Simulation summary

formula  space group  case  theory  remark  result
tetragonal MoBe12  I4/mmm  (101) slab  DFT-r2SCAN  on the first side of (101), with the saddle 0.87 eV below the gas  barrier to splitting gaseous H2 in r2SCAN 0 eV
IrGe  Pnma  (011) surface  DFT-r2SCAN  on (011), nearest to Ir  barrier to splitting gaseous H2 in r2SCAN 0.092 eV; transition-state energy for splitting H2 in r2SCAN 0.09 eV
tetragonal CaPtIn5  P4/mmm  (001) slab  DFT-r2SCAN  on the In side of (001), nearest to In  barrier to splitting gaseous H2 in r2SCAN 0.73 eV; transition-state energy for splitting H2 in r2SCAN 0.73 eV; energy of H2's fragments side by side in r2SCAN 0.24 eV
monoclinic Ra5ScO6  C2/m  (11-1) slab  DFT-r2SCAN  on (11−1), next to O and Ra  barrier to splitting gaseous H2 in r2SCAN 0.248 eV; energy of H2's fragments side by side in r2SCAN -0.08 eV